crystal & case & functional & remark & intrinsic-atomic-orbital (IAO) charge of As (ground state) [e] \\
\hline
Al2O3/GaAs(001) stack (As-terminated substrate) & As atom (bonded to 1 As at 2.51 Å and 2 Ga at 2.52 to 2.56 Å; 0.0 Å from the defect's centre; 0.8 Å into the GaAs from the interface) at an As dangling bond (backed by two Ga) (charge +1; 0.8 Å into the GaAs from the interface) in a stack & hybrid DFT (HSE06) & one small model of the interface & -0.11 \\
Al2O3 on In0.5Ga0.5As(110) & As atom (bonded to 1 Si at 2.34 Å, 1 Ga at 2.53 Å and 1 In at 2.72 Å; bonded to the added Si; 0.6 Å into the In0.5Ga0.5As from the interface) at a Ga dangling bond (backed by three As) with Si in place of the Ga (charge +2; 1.4 Å into the In0.5Ga0.5As from the interface) in a stack & hybrid DFT (HSE06) & one small model of the interface; the alloy is an ordered stand-in & -0.20 \\